## CaTiSb2 in R3m
r2SCAN results
DOS within ~0.2 eV of EF: 0.387 states/eV per atom
⟨vF⟩: 3.929 10⁵ m/s